Computed values

compound; symmetry; case; theory; remark; result
ZnGaInO4; P2/m; zinc–oxygen divacancy, Ga and Zn ordered in rows, charge +1, spin 1/2, on the O site with 2 Ga and 2 Zn at a mean 1.99 Å, about C1 symmetry, nucleus: Ga with 4 O at 1.84 to 1.96 Å, 3.84 Å from the atom with the most spin; r2SCAN on HSE06 geometries; "the isotropic part lacks core polarization; in a test radical the isotropic part was over 25% off the all-electron value"; "gallium-69 contact hyperfine constant -18.9 MHz; ⁶⁹Ga anisotropic hyperfine parameter b (A∥ = a + 2b) 0.15 MHz"
amorphous SiO2 of low density; -; one HCl molecule, at one cell's bottleneck, in a ring of 8 Si and 8 O atoms, centred 2.35 Å from the nearest atom of the undisturbed glass, closest contact H to O 1.83 Å; rev-vdW-DF2 on r2SCAN+rVV10 geometries; "not checked against measurements; the glass is a bond-switching model; the top is approximate, as no saddle converged"; "activation energy for permeation, from the gas phase to the top of the easiest path through the glass 0.74 eV; overall diffusion barrier along the optimal minimum-energy path (MEP) through the glass, referenced to the lowest-energy site 1.10 eV"